First-principles data

Within TASK, interstitial In near the interface of amorphous Al2O3 on amorphous InGaZn4O7 (4.6 Å into the amorphous Al2O3 from interface 1, bonded to 5 O at charge +3, bonded to 1 Al + 3 O at charge +1) (remark: one site in one model; includes a wider rearrangement of the stack; not converged with the cell's size; the same calculation in HSE06 missed its lab check) is found to have a +3/+1 CTL referenced to the VBM of amorphous InGaZn4O7 of 1.88 eV.
Within DFT-HSE06, Zn on Hf's site near the interface of amorphous HfO2 on amorphous InGaZn4O7 (1.1 Å into the amorphous HfO2 from interface 2, at a site bonded to 6 O) (remark: one site in one model; a metastable level; not converged with the cell's size; this method missed its lab check) is found to have a -1/-2 CTL referenced to the VBM of amorphous InGaZn4O7 of 1.22 eV, a thermodynamic transition level (-1/-2), energy below the conduction band minimum of amorphous InGaZn4O7 of 1.26 eV, a -1/-2 CTL referenced to the VBM of amorphous HfO2 of 1.20 eV and a thermodynamic transition level (-1/-2), energy below the conduction band minimum of amorphous HfO2 of 4.35 eV.